With vdW-DF3-opt2, we obtain for SnAgAuInBi (space group P3m1) (remark: doubtful: it includes the strain energy of another functional's geometry) a mixing energy relative to SnAu2InBi and SnAg2InBi in the P3m1 structure of 79.73 meV/atom.